First-principles data

VIBr (P21/m, no. 11) by r2SCAN+U+rVV10 → sizes of spin moments (with spin-orbit coupling, V) 2.59 μB
NpSb2O6 (C2/m) by r2SCAN+rVV10 → sizes of spin moments (with spin-orbit coupling, Np) 0.77 μB
LiUTiSe4 (Imma, no. 74) by r2SCAN → sizes of spin moments (with spin-orbit coupling, U) 1.96 μB, sizes of spin moments (with spin-orbit coupling, Ti) 0.82 μB, net spin moment (with spin-orbit coupling) 2.91 μB per formula unit
HfNbO4 (Cmmm) by r2SCAN → sizes of spin moments (with spin-orbit coupling, Nb) 0.47 μB
CsTl3U2Te6 (C2/m, no. 12) by r2SCAN+rVV10 → sizes of spin moments (with spin-orbit coupling, U) 2.04 μB
PuIF (P4/nmm, no. 129) by r2SCAN+rVV10 → sizes of spin moments (with spin-orbit coupling, Pu) 5.02 μB
CuMnFeTe3 (P21/m) by r2SCAN+rVV10 → sizes of spin moments (with spin-orbit coupling, Mn) 3.90 μB, sizes of spin moments (with spin-orbit coupling, Fe) 2.97 μB, net spin moment (with spin-orbit coupling) 0.64 μB per formula unit
PuCuAsO (P4/nmm, no. 129) by r2SCAN → sizes of spin moments (with spin-orbit coupling, Pu) 3.85 μB, net spin moment (with spin-orbit coupling) 4.19 μB per formula unit